Computed values

1. gaseous SbOF3, name: trifluorooxoantimony: ωB97M-V//ωB97X-D3(BJ) Sb 5s share of the extra electron's orbital in the relaxed anion 29 %, O 2p share of the extra electron's orbital in the relaxed anion 25 %, F 2p share of the extra electron's orbital in the relaxed anion 24 %, Sb 5p share of the extra electron's orbital in the relaxed anion 16 %, share of the extra electron's orbital in the relaxed anion that lies outside the free atoms' occupied shells 4 %, root-mean-square radius of the extra electron's orbital in the relaxed anion 1.8 Å